Simulation summary

Formula	Symmetry	observed	Theory	Remark	Result
Ba2ZrMoO6	Cm, monoclinic	-	r²SCAN+U	-	largest atomic moment 1.08 μB; magnetisation 0.00 T; lead of parallel spins over the best other order -48 meV per magnetic atom
MnBr2	R-3m, rhombohedral	MnBr2 (trigonal, P-3m1): ordered moment 5 μB (for Mn, 1.35 K)	r²SCAN+U+rVV10	-	largest atomic moment 4.57 μB; magnetisation 0.00 T; lead of parallel spins over the best other order -1 meV per magnetic atom
CaNbV2N5	Cmcm, orthorhombic	-	DFT-r2SCAN	-	largest atomic moment 0.58 μB; magnetisation 0.16 T; size of the spin polarisation at Fermi level 78 %; lead of parallel spins over the best other order 6 meV per magnetic atom
Zr2V3Bi	P63/mmc, hexagonal	-	DFT-r2SCAN	the magnetic order is undecided	largest atomic moment 1.42 μB; magnetisation 0.04 T; size of the spin polarisation at Fermi level 6 %; lead of parallel spins over the best other order -51 meV per magnetic atom